First-principles data

formula & method & hole barrier from the film into the substrate [eV] & electron barrier from the substrate into the film [eV] \\
\hline
orthorhombic LaInO$_{3}$(100) on a tetragonal CuGaSe$_{2}$(110) substrate & r²SCAN+rVV10 with HSE06 band edges & -2.41 & 0.573 \\
cubic ZnS(110) on an orthorhombic P(010) substrate & r²SCAN+rVV10 with HSE06 band edges & -2.09 & 0.925 \\
orthorhombic InPO$_{4}$(011) on a monoclinic AlGa$_{3}$N$_{4}$(010) [wurtzite (11-20)] substrate & r²SCAN+rVV10 with HSE06 band edges & -1.27 & -0.471 \\
Pnma TlAgTe(001) on P63/mmc MoSe2(0001) & r²SCAN+rVV10 with HSE06 band edges & 0.696 & 0.174 \\
cubic NaI(100) on a tetragonal RbN$_{3}$(001) substrate & r²SCAN+rVV10 with HSE06 band edges & 0.838 & -0.253 \\
cubic CdF$_{2}$(111) on a rhombohedral NaBiO$_{3}$(0001) substrate & r²SCAN+rVV10 with HSE06 band edges & -2.40 & 0.194 \\
cubic MgO(100) on a 6H SiC(10-10) substrate & r²SCAN+rVV10 with HSE06 band edges & -1.36 & 2.42 \\
cubic KMgF$_{3}$(100) on a rhombohedral Sr$_{3}$V$_{2}$O$_{8}$(0001) substrate & r²SCAN+rVV10 with HSE06 band edges & -2.41 & 2.15 \\
F-43m TiNiSn(110) on F-43m BAs(110) & r²SCAN+rVV10 with HSE06 band edges & -0.205 & -1.36 \\
cubic CuBr(110) on a tetragonal CuGaSe$_{2}$(101) substrate, fit 2 & r²SCAN+rVV10 with HSE06 band edges & -0.0996 & 0.724 \\
cubic BeS(110) on a hexagonal GaN(10-10) substrate & r²SCAN+rVV10 with HSE06 band edges & 0.229 & 1.11 \\
cubic Xe(110) on a cubic GaSb(110) substrate & r²SCAN+rVV10 with HSE06 band edges & -3.76 & 2.60 \\